First-principles data

With PBEsol, we obtain for interstitial B in Ag [Fm-3m] (in the lowest form on its migration path) (remark: this method missed its lab check) an elastic dipole P, with P_ij = P δ_ij (positive for expansion of the host) of 7.8 eV.
With HSE06, we obtain for Rh_Ga in IGZO (InGaZnO₄) [#10] (Ga and Zn ordered in rows, charge +1, spin 1/2, about Cs symmetry, nucleus: O with 1 Ga at 1.89 Å, 1 Rh at 1.93 Å and 1 Zn at 2.06 Å, 1.93 Å from the atom with the most spin, mean of 2 alike) an integrated p spin density inside the atomic PAW sphere of 0.072 electrons.